DFT results

1. La2RuZn3 [R-3m], neutral lanthanum-on-ruthenium antisite defect, vs. pure elements, 24 atoms/cell: PET-OMAD-S (machine-learned potential) formation energy 0.89 eV
2. MnAu5Zn2 [Pbam], neutral vacancy on the manganese sublattice, vs. pure elements, 32 atoms/cell: r2SCAN+rVV10 (remark: doubtful: it includes the strain energy of another functional's geometry) formation energy 1.04 eV
3. In4AsSb3 [Pm], neutral vacancy on the antimony sublattice (site 3 of 3), vs. pure elements, 32 atoms/cell: r²SCAN (remark: doubtful) formation energy 2.23 eV
4. beta1-K2ThF6, neutral vacancy on the fluorine sublattice (10-fold site), vs. pure elements, 27 atoms/cell: HSE06 (remark: doubtful: it includes the strain energy of another functional's geometry) formation energy 6.55 eV